DFT results

Crystal; Case; Functional; Remark; Result
gas-phase reaction SiH2Br2 → SiHBr + HBr; -; ωB97M-V//PBE0-D3(BJ) in PySCF; not checked against measurements; reaction enthalpy at 298 K 263.8 kJ/mol
the gas-phase reaction BH2(OEt) → BH + EtOH; -; PBE0-D3(BJ); not checked against measurements; "reaction enthalpy at 298 K 517.3 kJ/mol; reaction entropy at 298 K and 1 bar 139 J/(mol K)"
formation of Ga(CH2)(CH3)2 and HCl from Ga(CH3)3 and a free Cl atom via gas-phase abstraction; -; PW6B95-D3(BJ)//ωB97X-D3(BJ); -; reaction enthalpy at 298 K -15.1 kJ/mol
gas-phase reaction CH2CHCCH → CHCCCH + H2; -; PBE0-D3(BJ); not checked against measurements; "reaction enthalpy at 298 K 191.0 kJ/mol; reaction entropy at 298 K and 1 bar 100 J/(mol K)"
ligand redistribution SiH2I2(g) + Zn(C2H5)2(g) → SiH2ICH2CH3(g) + Zn(C2H5)I(g); -; CCSD(T)//ωB97X-D3(BJ); not checked against measurements; reaction enthalpy at 298 K -113.2 kJ/mol
the gas-phase reaction Ti(iPr)(OMe)3 → TiH(OMe)3 + propene; -; r²SCAN-D4//PBE0-D3(BJ); not checked against measurements; reaction enthalpy at 298 K 119.4 kJ/mol
gas-phase reaction WOCl4 + H2O → WOCl3(OH) + HCl; -; ωB97M(2)//PBE0-D3(BJ); not checked against measurements; reaction enthalpy at 298 K 0.6 kJ/mol
gas-phase reaction MoOI4 → MoOI3 + I; -; r²SCAN+rVV10//PBE0-D3(BJ); not checked against measurements; reaction enthalpy at 298 K 94.2 kJ/mol
gas-phase reaction AlH2(MeCp) → AlH + cyclo[C(CH3)CHCH2CHCH]; -; ωB97M-V//PBE0-D3(BJ); not checked against measurements; reaction enthalpy at 298 K 201.5 kJ/mol
gas-phase reaction Cu(OEt) → CuH + MeCHO; -; ωB97M-V//PBE0-D3(BJ); not checked against measurements; "reaction enthalpy at 298 K 47.0 kJ/mol; Gibbs energy of reaction at 298 K and 1 bar 6 kJ/mol; Gibbs energy of reaction at 500 K and 1 bar -23 kJ/mol; Gibbs energy of reaction at 700 K and 1 bar -52 kJ/mol"
gas-phase reaction NiCp2 + H2 → NiCpH + CpH; -; CCSD(T)//PBE0-D3(BJ); "not checked against measurements; a large T1 diagnostic; the program warned about an electronic state"; reaction enthalpy at 298 K 195.3 kJ/mol
gas-phase reaction ZnH(NEtMe) → ZnH(NHMe) + C2H4; -; PBE0-D3(BJ); not checked against measurements; "reaction enthalpy at 298 K 96.2 kJ/mol; reaction entropy at 298 K and 1 bar 165 J/(mol K)"
the gas-phase reaction Mo(Me-amd)3 + H2 → MoH(Me-amd)2 + HMe-amd; Me-amd: N,N'-dimethylacetamidinato; ωB97M-V//PBE0-D3(BJ); not checked against measurements; "reaction enthalpy at 298 K 132.4 kJ/mol; Gibbs energy of reaction at 298 K and 1 bar 116 kJ/mol; Gibbs energy of reaction at 500 K and 1 bar 101 kJ/mol; Gibbs energy of reaction at 700 K and 1 bar 86 kJ/mol"
formation of Rh(PF3)2 and HCl from RhCl(PF3)2 and a free H atom via gas-phase abstraction; -; CCSD(T)//ωB97X-D3(BJ); the same calculation in ωB97M-V missed its lab check on transition metals' reaction enthalpies; reaction enthalpy at 298 K -63.3 kJ/mol
the gas-phase reaction HiPr-amd → CH3CH(CH3)NHC(CH3)NH + CH3CHCH2; HiPr-amd: N,N'-diisopropylacetamidine; rev-vdW-DF2//PBE0-D3(BJ); not checked against measurements; reaction enthalpy at 298 K 72.9 kJ/mol
gas-phase reaction Rh(acac)(cod) + NH3 → Rh(NH2)(cod) + Hacac; acac: acetylacetonato, cod: 1,5-cyclooctadiene; ωB97M-V//PBE0-D3(BJ); not checked against measurements; "reaction enthalpy at 298 K 182.3 kJ/mol; Gibbs energy of reaction at 298 K and 1 bar 164 kJ/mol; Gibbs energy of reaction at 500 K and 1 bar 150 kJ/mol; Gibbs energy of reaction at 700 K and 1 bar 135 kJ/mol"